DFT results

crystal	symmetry	functional	result
Mg2PbCl6	P-31m	r2SCAN+rVV10	computed direct band gap 4.76 eV; computed band gap with SOC 3.66 eV
In2MnCl4	Pbam	r2SCAN+U+rVV10 shifted to the HSE06 gap	computed E_onset − Eg 0.41 eV; threshold energy for direct absorption of 10 per micrometer 3.63 eV; direct contribution to the absorption coefficient at 589 nm 0.055 per μm; ideal solar cell efficiency for a 0.5 μm thick absorber with direct absorption only 13.3 %
bismuth titanate niobate	I4mm	r²SCAN	nearest-neighbour bond length d(Ti–O) 1.77 Å; nearest-neighbour bond length d(Nb–O) 1.89 Å; nearest-neighbour bond length d(Bi–O) 2.29 Å
CsPb2O4	R3m	r²SCAN	valence-band hole effective mass within the ab plane 14 m₀; effective mass of holes in the c direction 6.7 m₀